According to RPBE//rev-vdW-DF2, the Si-terminated MoSi<sub>2</sub>(10-11) slab (hexagonal bulk structure) with SiCl<sub>3</sub>F adsorbed (remark: the same calculation in rev-vdW-DF2 missed its lab check) has an E<sub>ads</sub> (negative if bound) of 0.22 eV and a reaction energy of formation from gaseous HF, SiH<sub>4</sub>, HCl and H<sub>2</sub> of -3.00 eV.